formula	symmetry	case	method	remark	result
orthorhombic Ga4Al3N3As4	#44	(010) plane strained biaxially by +3%	r²SCAN	-	length of lattice vector a 3.778 Å; lattice constant b 3.614 Å; lattice parameter c 36.28 Å; density 4.703 g cm⁻³; mean NN distance 2.211 Å; smallest first-neighbour distance of gallium 2.042 Å
Sr2PtPdPb4	Amm2	-	r²SCAN	-	density 10.09 g cm⁻³; mean NN distance 2.975 Å; length of lattice vector a 7.929 Å; lattice constant b 4.606 Å; lattice parameter c 11.77 Å; mean Sr-site bond distance (CN = 13) 3.576 Å
trigonal Ba3SrFe2Se9	#156	under 1.5 GPa pressure	HSE12s	not the ground state	magnetization M 0.01 μB/atom
hexagonal ZrTe (zirconium monotelluride)	#194	lattice fixed to that of TiTe	MS2	-	N(E) within ~0.2 eV of EF 0.455 states/eV per atom; mean Fermi speed 3.339 10⁵ m/s
rhombohedral NaLaCu2I6	#148	-	PBEsol	-	Debye temperature ΘD from the average sound velocity 102.5 K
C2H4N4	P21/c	-	r²SCAN+rVV10	-	harmonic mean of the directional hole effective masses 4.593 mₑ
wurtzite mercury selenide	#186	-	sX-LDA	doubtful: it includes the strain energy of another functional's geometry	relative energy E_rel (reference: P63/mmc structure) -114.8 meV atom⁻¹
C12H4I4Se2S4	P-1	-	rVV10	-	bulk elastic modulus 18 GPa
rhombohedral MnPtO3	#148	-	LDA	-	magnetization M 0.00 μB/atom
triclinic CaMgMo2N6	#1	(010) plane strained biaxially by -2%	HSE06@PBE	-	calculated minimum direct energy gap 1.063 eV
tetragonal Ni5PdIn2	#139	-	HSE06	doubtful	volume per atom 13.6 Å³ per atom
rhombohedral Mo5Al2C2N	#166	-	PBEsol	-	volume per atom 12.5 Å³ per atom